Calculated properties

LiAlS₂ (space group R3̄m, rhombohedral)
functional: r2SCAN+rVV10
hole mass in the lightest direction: 0.63 mₑ
hole mass in the heaviest direction: 4.26 mₑ
distance from the holes' edge to the other spin's: 0.00 eV
holes' distance to the next band at their edge: 0.56 eV

Li2SnF6 (space group P-31m)
functional: r2SCAN+rVV10
hole mass in the lightest direction: 6.53 mₑ
hole mass in the heaviest direction: 16.97 mₑ
distance from the holes' edge to the other spin's: 0.00 eV
holes' distance to the next band at their edge: 0.20 eV

CaMg₇Ni₂O₁₀ (space group C2/m, monoclinic)
functional: r2SCAN+U+rVV10
hole mass in the lightest direction: 2.29 mₑ
hole mass in the heaviest direction: 4.21 mₑ
distance from the holes' edge to the other spin's: 0.00 eV
holes' distance to the next band at their edge: 0.14 eV

Na₂GeSe₃ (space group Cmc2₁, orthorhombic)
functional: r2SCAN+rVV10
hole mass in the lightest direction: 0.78 mₑ
hole mass in the heaviest direction: 1.96 mₑ
distance from the holes' edge to the other spin's: 0.00 eV
holes' distance to the next band at their edge: 0.01 eV

AsS₃ (space group I2₁3, cubic)
functional: r2SCAN+rVV10
hole mass in the lightest direction: 2.92 mₑ
hole mass in the heaviest direction: 2.92 mₑ
distance from the holes' edge to the other spin's: 0.00 eV
holes' distance to the next band at their edge: 0.02 eV

Ag₁₅CuTa₁₅NbO₄₈ (space group P1, triclinic)
functional: r2SCAN
remark: or more
hole mass in the lightest direction: 50.00 mₑ
hole mass in the heaviest direction: 50 mₑ

Mg₂HgZnSe₄ (space group I4̄2m, tetragonal)
functional: r2SCAN+rVV10
hole mass in the lightest direction: 0.87 mₑ
hole mass in the heaviest direction: 1.02 mₑ
distance from the holes' edge to the other spin's: 0.00 eV
holes' distance to the next band at their edge: 0.00 eV

anorpiment (As₂S₃) (space group P1̄, triclinic)
functional: r2SCAN+rVV10
hole mass in the lightest direction: 0.78 mₑ
hole mass in the heaviest direction: 3.17 mₑ
distance from the holes' edge to the other spin's: 0.00 eV
holes' distance to the next band at their edge: 0.54 eV

GaS₂ (space group P1̄, triclinic)
functional: r2SCAN+rVV10
hole mass in the lightest direction: 1.74 mₑ
hole mass in the heaviest direction: 5.32 mₑ
distance from the holes' edge to the other spin's: 0.00 eV
holes' distance to the next band at their edge: 1.94 eV

La₂NiHfO₆ (space group P2₁/c, monoclinic)
functional: r2SCAN+U+rVV10
hole mass in the lightest direction: 8.05 mₑ
hole mass in the heaviest direction: 17.53 mₑ
distance from the holes' edge to the other spin's: 0.00 eV
holes' distance to the next band at their edge: 0.00 eV